Computed values

Ag2Cu3, slab model of the (101) surface, about 8 Å thick by r²SCAN => WF 4.30 eV
CaFe4Sb12 (Im-3), Cd substituting for Sb, 1 in 24 by r²SCAN (remark: doubtful) => density of states within about 0.4 eV of the Fermi energy 0.449 states/eV per atom
Sc4PAsSb2 (P2/m), selenium-on-arsenic substitution (Se_{As}), 1 in 4 by HSE06 => density of states within about 0.4 eV of the Fermi energy 0.159 states/eV per atom
In2GaP2As (P-3m1), tin-on-arsenic substitution (Sn_{As}), 1 in 4 by WC => density of states within about 0.4 eV of the Fermi energy 0.425 states/eV per atom
CuInGeO4 (Cc), tin-on-germanium substitution (Sn_{Ge}), 1 in 4 by LDA (remark: doubtful: it includes the strain energy of another functional's geometry) => substitutional energy 0.80 eV
Pd2NiGe4 (R-3m), (11-20)-oriented surface, 9.6 Å film by r²SCAN => surface energy per unit area 1.00 J/m2
Sc6IrCo5 (Cmmm) by r²SCAN+rVV10 => computed VBM–CBM gap 0.00 eV
Mg3Si2 (P4/mbm) by HSE03 => density of states within about 0.4 eV of the Fermi energy 0.236 states/eV per atom
Pt2PdTe6 (P-31m) by HSE06 => density of states within about 0.2 eV of the Fermi energy 0.275 states/eV per atom
Ru2AuAl3 (P4/mmm), (110) surface, 4.3 Å film by r²SCAN+SOC => WF 4.74 eV
Ti4InC2P (P-6m2), (11-20)-oriented surface, 7.8 Å film by TASK => WF 3.25 eV
Ti3Sn (I4/mmm), (100) surface, 8.0 Å film by PET-OMAD-S (machine-learned potential) => surface energy per unit area 1.69 J/m2